rev-vdW-DF2 predicts that CH3OH on CH2CHCH2-precovered Ir(211) (1.8 CH2CHCH2/nm²) (A = 1.09 nm²) has an adsorbate net charge from Bader charge analysis of 0.05 e, an adsorbate-induced work function change of -0.20 eV and a highest harmonic vibrational frequency of the adsorbate of 3241 cm^-1.